DFT results

DD-RSH-CAM gives magnesium at an interstitial site in triclinic Ge4SeS3 [P-1] (an ordered alloy) (remark: a lower state may be missing; the guest may have taken a host atom's site; this method missed its lab check) a (2+/0) thermodynamic transition level above the valence band edge of 0.75 eV and a (2+/0) thermodynamic transition level below the conduction band edge of 0.82 eV.
DFT-HSE06 gives hafnium-site tungsten neighboring a vacant oxygen site in monoclinic HfO2 (on the O site with 4 Hf neighbours at a mean 2.20 Å, net spin 2 μB at charge 0 and 3 μB at charge -1, in a metastable form at charge -1) a (0/1-) thermodynamic transition level above the valence band edge of 5.24 eV and a (0/1-) thermodynamic transition level below the conduction band edge of 0.48 eV.
r2SCAN with HSE06 band edges gives silicon at an interstitial site in cubic Ga3AlP4 [P-43m] (an ordered alloy) (remark: a lower state may be missing; the guest may have taken a host atom's site; an unsure finite-size correction) a (4+/2+) thermodynamic transition level above the valence band edge of 0.47 eV and a (4+/2+) thermodynamic transition level below the conduction band edge of 1.81 eV.
rev-vdW-DF2 predicts that W on Hf's site beside a vacancy of S in free-standing monolayer 1T-HfS2 (remark: such values missed their lab check) has a (0/1-) thermodynamic transition level above the valence band edge of 1.29 eV, a (0/1-) thermodynamic transition level below the conduction band edge of -0.07 eV and a position of the 0/-1 defect transition level relative to E_vac of -5.23 eV.
DFT-HSE06 gives gallium-site calcium neighboring gallium-site manganese in wurtzite GaN [P6_3mc] (net spin 2 μB at charge +1 and 3 μB at charge 0) a (1+/0) thermodynamic transition level above the valence band edge of 0.85 eV and a (1+/0) thermodynamic transition level below the conduction band edge of 2.36 eV.
DD-RSH-CAM predicts that Bi on Ga's site in zinc-blende GaSb [F-43m] (remark: an unsure finite-size correction; spin-orbit coupling matters here, and is left out; a charge may not be stable) has a (2+/1+) thermodynamic transition level above the valence band edge of 0.08 eV and a (2+/1+) thermodynamic transition level below the conduction band edge of 0.93 eV.
DFT-r2SCAN predicts that hafnium-site silver in HfZrO4 [Pc] (net spin 1 μB at charge 0 and 0 μB at charge -1) (remark: this method missed its lab check) has a (0/1-) thermodynamic transition level above the valence band edge of 0.61 eV and a (0/1-) thermodynamic transition level below the conduction band edge of 3.86 eV.
DFT-HSE06 gives zinc-site nickel in zinc-blende ZnS (in its lowest form at each charge) (remark: not checked against measurements) a (0/1-) thermodynamic transition level above the valence band edge of 2.34 eV, a ∂(ε(0/-1) − E_VBM)/∂P of -16 meV/GPa and a pressure dependence of the (0/-1) level depth below EC, d(EC − ET)/dP of 79 meV/GPa. As measured, ZnS (phase not stated) has a defect level above the valence band of 2.46 eV (for Ni, acceptor (-/0), substitutional on cation site).
PBEsol on r2SCAN geometries gives an added nickel atom in amorphous silicon oxycarbide with 9% C and no H (mean over cells' lowest sites) (remark: not checked against measurements; the glass is a bond-switching model) a (2+/1+) thermodynamic transition level above the valence band edge of 0.34 eV, a (1+/0) thermodynamic transition level above the valence band edge of 1.53 eV and a (0/1-) thermodynamic transition level above the valence band edge of 3.74 eV.
r2SCAN+rVV10 with HSE06 band edges gives tellurium-site silicon in rhombohedral Bi2Te3 [R-3m] (on the 6c site with 3 Bi + 2 Te neighbours at a mean 3.36 Å) (remark: spin-orbit coupling matters here, and is left out; this method missed its lab check) a (0/2-) thermodynamic transition level above the valence band edge of 0.37 eV and a (0/2-) thermodynamic transition level below the conduction band edge of 0.47 eV.
r2SCAN with HSE06 band edges gives palladium at an interstitial site in cubic Al8SbAs7 [F-43m] (an ordered alloy) (remark: a lower state may be missing; less sure for a partly filled d or f shell) a (1+/0) thermodynamic transition level above the valence band edge of 0.30 eV and a (1+/0) thermodynamic transition level below the conduction band edge of 1.35 eV.
dielectric-dependent range-separated hybrid r2SCAN predicts that an adatom of Ni on free-standing monolayer antimonene (buckled honeycomb) (remark: depends on the cell's size; such values missed their lab check) has a (1+/0) thermodynamic transition level above the valence band edge of 0.27 eV, a (1+/0) thermodynamic transition level below the conduction band edge of 2.26 eV and a position of the +1/0 defect transition level relative to E_vac of -5.36 eV.
DFT-HSE06 predicts that gallium-site rhenium in monoclinic GaAl7N8 [Cm] (an ordered alloy) (remark: spin-orbit coupling matters here, and is left out; less sure for a partly filled d or f shell; the host's gap may be too narrow) has a (3+/2+) thermodynamic transition level above the valence band edge of 0.52 eV, a (3+/2+) thermodynamic transition level below the conduction band edge of 4.71 eV, a (2+/1+) thermodynamic transition level above the valence band edge of 2.26 eV, a (2+/1+) thermodynamic transition level below the conduction band edge of 2.97 eV, a (1+/0) thermodynamic transition level above the valence band edge of 3.15 eV and a (1+/0) thermodynamic transition level below the conduction band edge of 2.08 eV.
HISS gives silicon-site carbon neighboring oxygen-site fluorine in low quartz (SiO2) (net spin 0 μB at charge +1 and 1 μB at charge 0, in a metastable form at charge +1) (remark: it has rearranged away from the named sites; this method missed its lab check) a (1+/0) thermodynamic transition level above the valence band edge of 5.63 eV and a (1+/0) thermodynamic transition level below the conduction band edge of 3.34 eV.
DFT-HSE06 gives aluminum-site silver in monoclinic ScAl7N8 [Cm] (an ordered alloy, on the 2a site with 4 N neighbours at a mean 1.91 Å) (remark: less sure for a partly filled d or f shell; a charge may not be stable; the carriers may be the host's own; the host's gap may be too narrow) a (4+/3+) thermodynamic transition level above the valence band edge of 0.30 eV and a (4+/3+) thermodynamic transition level below the conduction band edge of 5.05 eV.
HISS gives oxygen-site nitrogen in B1 MgO (net spin 0 μB at charge +3 and 1 μB at charge +2) (remark: it has rearranged away from the named sites; one charge is never the lowest (negative U); this method missed its lab check) a (3+/2+) thermodynamic transition level above the valence band edge of 0.95 eV and a (3+/2+) thermodynamic transition level below the conduction band edge of 6.86 eV.